Y2TaNbO8 in P2
functional: SevenNet-l3i5 (machine-learned potential)
B0: 133 GPa

SiP2 in Pa-3, on the lattice of GeP2
functional: DFT (r2SCAN)
B0: 63 GPa
experiment: unstrained SiP2 (phase not stated): bulk modulus 128.4 GPa (298 K)

Li4Cu3 in I4/mmm
functional: PET-OMat-S (machine-learned potential)
B0: 35 GPa

ordered Si0.5Ge0.5 in P6_3mc
functional: DFT (PBEsol)
B0: 81 GPa

CeIrAl4Ga2 in P4/mmm
functional: PET-OMat-S (machine-learned potential)
B0: 89 GPa

Zr2CoNiBi2 in P-4m2
functional: DFT (r2SCAN)
B0: 123 GPa

Co3CuAl3 in R3m
functional: EAM (force field)
remark: doubtful: it relaxed to a cell whose proportions differ from the given one's by over 8%
B0: 88 GPa

Hg4Se3S in Cc
functional: PET-MAD-S 1.6+D3(BJ) (machine-learned potential)
B0: 22 GPa